Zn_Hf point defect close to the interface of amorphous HfO2 on amorphous InGa3Zn2O8, site in the amorphous HfO2 film, 1.3 Å off interface 2, CN = 6 (O) | hybrid DFT (HSE06) (remark: one site in one model) | net spin moment (charge state 0) 2 μB | length of the Zn atom's shortest bond, to O (charge state 0) 1.991 Å | intrinsic atomic orbital (IAO) charge of the Zn atom (charge state 0) 1.53 e | largest Hirshfeld spin of one atom, on O (charge state 0) 0.71 μB
clean Mo(110), Cl atom (bonded to 3 Mo of the surface; one of 2 alike) of reacted AlMeCl2 (split into CH3Al (on Mo) and 2 × Cl (on Mo)), coverage = 0.89/nm2 | PBEsol ΔSCF on r²SCAN+rVV10 geometries (remark: its lab check passed, but had no case like this; other products may be lower) | core-level Cl 2p3/2 binding energy (from the Fermi level, calibrated to one measured line) 199.54 eV
4H-silicon carbide, Mo incorporated on the Si sublattice (Mo_Si), 4H polytype, charge 0, spin 1, on the quasi-cubic site of Si, about C3v symmetry, nucleus: Si with 4 C at 1.87 to 1.90 Å, 3.04 Å from the atom with the most spin, mean of 3 alike | hybrid DFT (HSE06) (remark: the isotropic part lacks core polarization) | isotropic ²⁹Si hyperfine coupling a -28.0 MHz | axial ²⁹Si hyperfine coupling b (A∥ = a + 2b) -1.51 MHz
Ir(111) slab with a p(2×2) array of O adatoms in threefold fcc positions (¼ monolayer), In atom (bonded to 3 Cl, and to 3 Ir of the surface) of intact adsorbed InCl3, coverage = 0.98/nm2 | r²SCAN+rVV10 (remark: partly dissociated, with a bond stretched by over 18%) | shortest bond length In-Cl 2.30 Å | longest bond length In-Cl 2.78 Å | shortest bond length In-Ir (to the surface) 2.66 Å | longest bond length In-Ir (to the surface) 2.89 Å | height above the adsorbate-free surface's top heavy atom 1.1 Å
F-43m InSb host with bismuth incorporated at 6.25% of the antimony lattice positions (9.0×10²⁰ cm⁻³), ordered doping with neutral centers, lattice parameters constrained to undoped r2SCAN+rVV10 values, excluding spin-orbit coupling | TASK on r²SCAN geometries (remark: not checked against measurements) | dopant scattering potential for electrons (rms matrix element times cell volume, between states 0.96 Å⁻¹ apart and 0.72 eV from the band edge) 33 eV Å³
ZrSiO4 glass, one Kr atom, at one cell's bottleneck, in a ring of 3 Zr, 2 Si and 5 O atoms, centred 2.14 Å from the nearest atom of the undisturbed glass, closest contact Kr to O 2.56 Å | r²SCAN+rVV10 (remark: a learned potential made the glass; bonds of the glass change) | length of the hop over the barrier 5.2 Å | largest net move of an atom of the glass in the hop over the barrier 1.0 Å | barrier of that single hop from its shallower side (at coarser settings) 1.57 eV | barrier of that single hop from its deeper side (at coarser settings) 2.67 eV
the reaction HCOOH* → COOH* + H* on Ru(10-15) precovered with 8.9 O per nm², 1.35 nm² cell | optB88-vdW//rev-vdW-DF2 (remark: the same calculation in rev-vdW-DF2 missed its lab check on clean surfaces' barriers; the layer rearranges into a higher form than its reference, and a lower one may exist; the search may have missed a lower arrangement of the layer; the clean surface's value is doubtful) | energy of the transition state less that on the clean surface, both relative to the gas 1.13 eV
one Sc atom on free-standing monolayer 1H-MoSe2 with two Se vacancies, one in each face and as close as they can be | HSE06+rVV10 on r²SCAN+rVV10 geometries (remark: not checked against measurements; leaving the opening costs more) | barrier to pass through the sheet from where it lands 1.64 eV
In:ZrO2 in the antipolar Pbca phase, 6.25 cation% In, with compensating V_O on 1.56% of O sites, in-plane lattice fixed to the polar phase's (111) plane at +2% biaxial strain, most stable orientation of this phase, one Zr30In2O63 special quasirandom structure | r²SCAN+rVV10 | volume per cation site 34.67 Å³ | mean in-plane stress (positive if tensile) 7.5 GPa
corundum (alumina), pair made of C incorporated on the Al sublattice and La incorporated on the Al sublattice (C_Al–La_Al), charge 0, spin 1/2, about C1 symmetry, nucleus: La with 10 O at 2.11 to 2.97 Å, part of the defect, 3.17 Å from the atom with the most spin | PBEsol on HSE06 geometries (remark: the isotropic part lacks core polarization) | isotropic ¹³⁹La hyperfine coupling a 6.83 MHz | axial ¹³⁹La hyperfine coupling b (A∥ = a + 2b) 2.78 MHz
cobalt monosilicide (CoSi) (space group #198), freestanding 0.62-nm-thick (110)-oriented thin film, Si-terminated 12-layer film, both faces cut 0.58 Å above the next Co/Si layer, one-sided ordered H adsorption of 3.7 atoms/nm² on top, at 300 K, conduction along [1-10] | RPBE on rescaled r²SCAN geometries (remark: not checked against measurements; functionals differ widely on its moments) | ballistic conductance per width 2.00 G₀/nm | ballistic conductance per cross-sectional area 0.246 ×10¹⁵ S/m² | ratio to the bulk's ballistic conductance per area 3.26 | ratio to the bulk's conductivity (at the same constant relaxation time) 3.56 | share of the ballistic conductance in the majority spin channel 77 % | ratio to the clean film's ballistic conductance (along the same crystal direction) 0.722
hydroxylated monoclinic HfO2(-111), with 2.3 terminal OH and 2.3 bridging OH per nm², band of the bend of OH bonded to two Hf (the 2nd highest in wavenumber of 4 such; one mode per cell) at the reacting site after the step O-H* + Si(nPr)Cl3 → O-Si(nPr)Cl2* + HCl, 1.3 nm² cell | DFT (PBEsol) (remark: such values missed their lab check in r2SCAN+rVV10; the product may have lower forms) | harmonic wavenumber 1027 cm-1
tungsten disulfide (WS2), tungsten recoil atom, 2H polytype, bonded to 6 S, 150-atom supercell at 0 K, r2SCAN+rVV10 lattice, recoil along [-1 0.73 0.27 -0.02], 55° off a bond direction, passing 0.8 Å from the W atom 3.1 Å ahead, single trajectory at 51.4 eV recoil | r²SCAN molecular dynamics | potential energy over the perfect crystal's (at 9.08 fs) 4.77 eV | potential energy over the perfect crystal's (at 12.33 fs) 7.52 eV | potential energy over the perfect crystal's (at 19.21 fs) 13.74 eV | potential energy over the perfect crystal's (at 29.59 fs) 24.35 eV | potential energy over the perfect crystal's (at 43.06 fs) 20.23 eV | potential energy over the perfect crystal's (at 64.42 fs) 28.99 eV
aluminum nitride (AlN), Pt incorporated on the Al sublattice (Pt_Al), charge +2, spin 1/2, about Cs symmetry, nucleus: Pt with 4 N at 1.97 to 2.03 Å, part of the defect and with the most spin | PBEsol on HSE06 geometries (remark: transition-metal guests' couplings missed their lab check; much of the isotropic part may be the PAW potential's error; the orbital term is left out, and may be large) | isotropic ¹⁹⁵Pt hyperfine coupling a -533 MHz
inward B diffusion step at the TiSi(210) surface terminated by Si and Ti, axes b < c < a, 1.0 B atoms/nm², from its most stable site on the surface to that up to 2.15 Å deep | rev-vdW-DF2 (remark: not checked against measurements; the saddle leads to a state with a displaced host atom; not the effective barrier, as the route passes a lower minimum that would trap the atom) | energy of the saddle point relative to the starting site (without zero-point energy) 0.53 eV
amorphous mixed oxide of indium, gallium and zinc in the atomic proportions 2:3:1, In atom (with a share of the trapped electrons; neighbours O at 2.14, 2.15, 2.18 and 2.19 Å; nearest metal Ga at 2.68 Å; 1.75 Å from the defect) at an O vacancy (charge 0; the missing O was bonded to 1 In and 2 Ga; nearest metals Ga at 1.6 Å, In at 1.7 Å, Ga at 2.2 Å, Zn at 2.9 Å and In at 3.1 Å) | DFT (r2SCAN) (remark: not checked against measurements; a learned potential made the glass; with the core hole its sign may differ) | initial-state In 1s binding-energy shift (relative to its element's mean in the defect-free film) 0.18 eV | initial-state In 1s binding-energy shift (relative to the same atom without the defect) 0.03 eV